Simulation summary

Calculations on Sn$_5$Sr (space group P6/mmm) with r2SCAN (remark: doubtful) yield a density of states within about 0.2 eV of the Fermi level of 0.459 states/eV per atom.
With vdW-DF-cx, we obtain for PtLaSi (space group I4$_1$md) (biaxially strained by -0.5% in the (001) plane) a density of states within about 0.2 eV of the Fermi level of 0.637 states/eV per atom, an energy relative to the unstrained cell of 0.546 meV/atom and a mean in-plane stress, positive in tension of -0.776 GPa.
Calculations on D019 Co$_3$W (space group P6$_3$/mmc) (-2% uniaxial strain parallel to [0001]) with LDA yield a density of states within about 0.2 eV of the Fermi level of 1.016 states/eV per atom, a spin polarisation near the Fermi level of -0.29 % and a largest spin moment on one atom of 0.058 μB.
Calculations on MoTiGe$_2$Si$_2$ (space group Amm2) (+2% uniaxial strain parallel to [001]) with SOGGA yield a density of states within about 0.2 eV of the Fermi level of 0.421 states/eV per atom, an energy relative to the unstrained cell of 5.461 meV/atom and a uniaxial stress, positive in tension of 6.132 GPa.
With SCAN, we obtain for ZnPdRhHf (space group I$\bar{4}$m2) a density of states within about 0.2 eV of the Fermi level of 0.280 states/eV per atom and a mean Fermi velocity of 7.182 10⁵ m/s.
With SOGGA, we obtain for RuRh (space group Pmmn) a density of states within about 0.2 eV of the Fermi level of 1.001 states/eV per atom and a mean Fermi velocity of 5.020 10⁵ m/s.
Calculations on GaZnAu$_2$Pb (space group P3m1) with HSE06 yield a density of states within about 0.2 eV of the Fermi level of 0.347 states/eV per atom.
With PBEsol, we obtain for Ag$_4$ZrMg$_3$ (space group P4/mmm) a density of states within about 0.2 eV of the Fermi level of 0.535 states/eV per atom, a shear modulus (Hill average) of 29.49 GPa, a Young's modulus (Hill average) of 78.96 GPa, an elastic constant C11 of 140.2 GPa, an elastic constant C12 of 27.47 GPa and an elastic constant C13 of 76.08 GPa.
With LAK, we obtain for RuCrZrV (space group P4mm) (remark: doubtful) a density of states within about 0.2 eV of the Fermi level of 0.744 states/eV per atom, a mean Fermi velocity of 3.054 10⁵ m/s, a spin polarisation near the Fermi level of -68.61 % and a largest spin moment on one atom of 2.197 μB.
With BEEF-vdW, we obtain for B19 PtTi (space group Pmma) (+3.38% [100]/[010] shear strain) a density of states within about 0.2 eV of the Fermi level of 1.098 states/eV per atom, a mean Fermi velocity of 3.176 10⁵ m/s, an energy relative to the unstrained cell of 3.650 meV/atom and a shear stress of 2.141 GPa.
With PBEsol, we obtain for InSr$_3$O (space group Pm$\bar{3}$m) (biaxially strained by +2% in the (001) plane) a density of states within about 0.2 eV of the Fermi level of 0.912 states/eV per atom, a Drude plasma energy (mean over directions) of 2.843 eV, a Drude plasma energy (in the basal plane) of 2.703 eV, a Drude plasma energy (along c) of 3.104 eV, a resistivity times mean free path, ρλ (mean over directions) of 22.19 10⁻¹⁶ Ω m² and a resistivity times mean free path, ρλ (in the basal plane) of 26.36 10⁻¹⁶ Ω m².
With optPBE-vdW, we obtain for Ni3Al (space group Fm-3m) a density of states within about 0.2 eV of the Fermi level of 0.745 states/eV per atom and a mean Fermi velocity of 2.975 10⁵ m/s.
Calculations on V$_3$Te$_2$ (space group I4/mmm) with HSE06+D3(BJ) yield a density of states within about 0.2 eV of the Fermi level of 0.391 states/eV per atom, a shear modulus (Hill average) of 31.23 GPa, a Young's modulus (Hill average) of 83.81 GPa, an elastic constant C11 of 192.9 GPa, an elastic constant C12 of 86.05 GPa and an elastic constant C13 of 31.76 GPa.
Calculations on HfZr$_2$N$_3$ (space group Immm) with HISS yield a density of states within about 0.2 eV of the Fermi level of 0.263 states/eV per atom.
With HSE06, we obtain for NdCu2Ge2 (space group I4/mmm) a density of states within about 0.2 eV of the Fermi level of 0.185 states/eV per atom, a spin polarisation near the Fermi level of -2.83 % and a largest spin moment on one atom of 3.043 μB.
With GFN1-xTB (tight binding), we obtain for Ge3Si2C (space group P3m1) a density of states within about 0.2 eV of the Fermi level of 0.133 states/eV per atom, a shear modulus (Hill average) of 17.78 GPa, a Young's modulus (Hill average) of 49.88 GPa, an elastic constant C11 of 102.2 GPa, an elastic constant C12 of 90.90 GPa and an elastic constant C13 of 55.36 GPa.
With OFR2, we obtain for Al5GaSn (space group P4/mmm) a density of states within about 0.2 eV of the Fermi level of 0.413 states/eV per atom.
Calculations on ZrScLa$_2$P$_4$ (space group P2/m) (in the Y$_2$ScZrP$_4$ lattice) with HSE06 yield a density of states within about 0.2 eV of the Fermi level of 0.193 states/eV per atom.
With MS2, we obtain for HfVS$_3$Se (space group P3m1) a density of states within about 0.2 eV of the Fermi level of 0.237 states/eV per atom, a spin polarisation near the Fermi level of 84.40 % and a largest spin moment on one atom of 1.325 μB.
With r2SCAN+rVV10, we obtain for In$_2$SnSe$_4$ (space group R$\bar{3}$m) a density of states within about 0.2 eV of the Fermi level of 0.072 states/eV per atom.
With HSE06, we obtain for Au2PtZn4 (space group R-3m) a density of states within about 0.2 eV of the Fermi level of 0.181 states/eV per atom.
Calculations on PdY (space group Cmcm) with vdW-DF yield a density of states within about 0.2 eV of the Fermi level of 0.704 states/eV per atom and a mean Fermi velocity of 4.703 10⁵ m/s.
With AM05, we obtain for Co$_2$LiSi (space group Fm$\bar{3}$m) a density of states within about 0.2 eV of the Fermi level of 0.607 states/eV per atom and a mean Fermi velocity of 3.699 10⁵ m/s.
Calculations on AlW$_2$Sb$_3$ (space group P$\bar{4}$m2) with TASK yield a density of states within about 0.2 eV of the Fermi level of 0.712 states/eV per atom.
With PBEsol, we obtain for YMg$_5$ (space group Cmmm) a density of states within about 0.2 eV of the Fermi level of 0.603 states/eV per atom.
Calculations on ordered BaZn$_{0.5}$Cd$_{1.5}$Ge$_2$ (space group C222) (in the Ba$_2$MgCd$_3$Ge$_4$ lattice) with PBEsol (remark: doubtful) yield a density of states within about 0.2 eV of the Fermi level of 0.380 states/eV per atom.
Calculations on NbRu7 (space group Fmm2) with r2SCAN+D3(BJ) yield a density of states within about 0.2 eV of the Fermi level of 0.825 states/eV per atom.
With SCAN, we obtain for ordered ScTe$_{0.5}$S$_{0.5}$ (space group P6$_3$/mmc) a density of states within about 0.2 eV of the Fermi level of 0.337 states/eV per atom.
With rVV10, we obtain for ordered Nb$_2$CSe$_{0.5}$S$_{0.5}$Te (space group Cm) a density of states within about 0.2 eV of the Fermi level of 0.193 states/eV per atom.
With r2SCAN, we obtain for RhIrMo$_2$ (space group Pmm2) a density of states within about 0.2 eV of the Fermi level of 0.700 states/eV per atom, a mean Fermi velocity of 5.410 10⁵ m/s, a Drude plasma energy (mean over directions) of 6.827 eV and a resistivity times mean free path, ρλ (mean over directions) of 6.777 10⁻¹⁶ Ω m².
With LDA, we obtain for ordered Cd$_2$PtIn$_{0.5}$Al$_{0.5}$ (space group P$\bar{6}$m2) a density of states within about 0.2 eV of the Fermi level of 0.208 states/eV per atom.
With r2SCAN, we obtain for In$_2$Sc$_2$C (space group R$\bar{3}$m) a density of states within about 0.2 eV of the Fermi level of 0.449 states/eV per atom, a Drude plasma energy (mean over directions) of 4.634 eV, a Drude plasma energy (in the basal plane) of 5.591 eV, a Drude plasma energy (along c) of 1.384 eV, a resistivity times mean free path, ρλ (mean over directions) of 18.33 10⁻¹⁶ Ω m² and a resistivity times mean free path, ρλ (in the basal plane) of 12.92 10⁻¹⁶ Ω m².